formula & space group & theory & volume-normalized absorption cross section of a small nanosphere in water (400–700 nm) [μm²/μm³] & volume-normalized absorption cross section of a small nanosphere in water (700–1350 nm) [μm²/μm³] \\
\hline
MgCoGa3 & Pnma & r2SCAN meta-GGA & 12 & 4.5 \\
Y$_4$BSe$_2$S & I-4m2, no. 119 & r2SCAN meta-GGA & 20 & 11 \\
In4PtRhSc2 & Amm2 & r2SCAN meta-GGA & 15 & 5.5 \\
PdAu6Zn5 & Cmmm & r2SCAN meta-GGA & 21 & 1.9 \\